Simulation summary

[hybrid DFT (HSE06)] AlGa₄P₃NSb in No. 8: energy of formation = -0.35 eV/atom